CaZn2F6 [P-31m], holes by r2SCAN + spin-orbit coupling (remark: The holes are so heavy that they may hop rather than move in bands, which the calculation assumes) -> thermoelectric power at 600 K and a carrier density of 1e+18 cm⁻³ 841 μV/K, thermoelectric power at 600 K and a carrier density of 1e+19 cm⁻³ 642 μV/K, thermoelectric power at 600 K and a carrier density of 1e+20 cm⁻³ 444 μV/K, thermoelectric power at 600 K and a carrier density of 1e+21 cm⁻³ 246 μV/K
AgZn2InTe4 [I-42m], electrons by r2SCAN + spin-orbit coupling -> thermoelectric power at 300 K and a carrier density of 1e+18 cm⁻³ -197 μV/K, thermoelectric power at 300 K and a carrier density of 1e+19 cm⁻³ -65 μV/K, thermoelectric power at 300 K and a carrier density of 1e+20 cm⁻³ -27 μV/K
monoclinic Na2MgGeO4 [Pc, monoclinic] by r²SCAN -> shortest Ge–O bond length 1.76 Å, shortest Mg–O bond length 1.94 Å, shortest Na–O bond length 2.26 Å
monoclinic SrAl4O7 [C2/c, monoclinic] by r²SCAN -> maximum phonon frequency 1016 1/cm, maximum ωLO(Γ) 1016 1/cm, phonon band centre 458 1/cm, Debye temperature ΘD based on the mean phonon frequency ⟨ω⟩ 879 K, max. phononic bandgap width 0 1/cm, energy of zero-point lattice vibrations 85.2 meV/atom